DFT results

- C7H14AgF3O3S4Si (space group P21): r2SCAN+rVV10 average Bader volume of F 15.4 Å3